Simulation summary

C2/m β-Ga2O3 with 2.5% Ge substitution on the Ga sublattice (9.5×10²⁰ dopants/cm³), ordered array of neutral impurities, 4 nearest-neighbor O, pure host's r2SCAN lattice, local symmetry C_s, spin-orbit coupling neglected by r2SCAN (remark: not checked against measurements; another form is close in energy, and other methods may prefer it) => ΔE_V on doping (host-core aligned) -0.031 eV, spectral weight retained by the valence band edge 97 %, germanium character of the valence band edge 0.0 %, dopant-induced CB edge shift (host-core reference) -0.104 eV, retained spectral weight at the conduction band minimum (CBM) 99 %, Ge share of the CB edge 2.4 %